| crystal | space group | system | method | remark | result |
|---|---|---|---|---|---|
| Cd2HgMg3Se6 | P3m1, trigonal | - | GLLB-SC | - | harmonic average of the effective mass of holes over crystal directions 0.396 m0 |
| Br2Cl4TeTl2 | I4/mmm, tetragonal | - | GLLB-SC | - | harmonic average of the effective mass of holes over crystal directions 1.821 m0 |
| gallium antimonate | C2/m, monoclinic | [010], [001] shear strain component = +0.75% | PBEsol | doubtful | harmonic average of the effective mass of holes over crystal directions 5.664 m0 |
| In2NbSbO8 | P2 | - | WC | doubtful | harmonic average of the effective mass of holes over crystal directions 4.088 m0 |
| GaBPAs | R3m | - | r²SCAN | - | harmonic average of the effective mass of holes over crystal directions 0.220 m0 |
| hydrogen bromide phase III | - | (001) biaxial strain, ε∥ = +2.4%, ε⊥ = 0 | r²SCAN | - | harmonic average of the effective mass of holes over crystal directions 1.315 m0 |
| Nb2O9Pb4 | P63/m, hexagonal | - | PBEsol | - | harmonic average of the effective mass of holes over crystal directions 1.083 m0 |
| Au2BaHfTe4 | I222, orthorhombic | - | r²SCAN | - | harmonic average of the effective mass of holes over crystal directions 0.495 m0 |
| Li2SeTa2Te3 | P3m1, trigonal | external pressure of 1 GPa | WC | - | harmonic average of the effective mass of holes over crystal directions 0.797 m0 |
| As2S2Se | R3m, rhombohedral | - | r²SCAN+D3(BJ) | doubtful | harmonic average of the effective mass of holes over crystal directions 1.199 m0 |
| Cd3MgS6Zn2 | P3m1, trigonal | (11-20) biaxial strain, ε∥ = -3%, ε⊥ = 0 | r²SCAN | - | harmonic average of the effective mass of holes over crystal directions 0.603 m0; mean in-plane normal stress in the tension-positive convention -5.044 GPa |
| Al2Ga2NP3 | Cm, monoclinic | (100) plane strained biaxially by +1% | r²SCAN | - | harmonic average of the effective mass of holes over crystal directions 0.286 m0; strain energy per atom 2.627 meV per atom; mean in-plane normal stress in the tension-positive convention 2.365 GPa |
| Lu2SSe2 | Immm, orthorhombic | +1% axial strain in the [001] direction | r²SCAN | - | harmonic average of the effective mass of holes over crystal directions 0.382 m0; strain energy per atom 0.407 meV per atom; uniaxial stress σ (positive in tension) 0.600 GPa |
| indium(II) sulfide | Pnnm, orthorhombic | [010], [001] shear strain component = +1.5% | BLYP | - | harmonic average of the effective mass of holes over crystal directions 0.566 m0 |
| dimorphite (tetraarsenic trisulfide) | - | external pressure of 1.5 GPa | r²SCAN+D3(BJ) | - | harmonic average of the effective mass of holes over crystal directions 0.658 m0 |
| pyrite-type platinum dinitride | - | (001) plane strained biaxially by -0.8% | r²SCAN+D3(BJ)+SOC | doubtful | harmonic average of the effective mass of holes over crystal directions 0.316 m0 |